Calculated properties

## LaBiV<sub>2</sub>O<sub>8</sub> in I-4m2, #119
r2SCAN meta-GGA results
Kurtz–Perry effective second-harmonic generation coefficient d<sub>KP</sub>: 0.12 pm/V
largest nonlinear optical coefficient d with fundamental and second harmonic polarised in the same direction: 0.17 pm/V
Miller's ratio: 0.003 pm/V

## 4H-AlN
r2SCAN meta-GGA results
Kurtz–Perry effective second-harmonic generation coefficient d<sub>KP</sub>: 0.87 pm/V
largest nonlinear optical coefficient d with fundamental and second harmonic polarised in the same direction: 1.86 pm/V
Miller's ratio: 0.025 pm/V

## Zn<sub>2</sub>SnGeN<sub>4</sub> in Pmn2<sub>1</sub>, #31
r2SCAN meta-GGA results
Kurtz–Perry effective second-harmonic generation coefficient d<sub>KP</sub>: 2.57 pm/V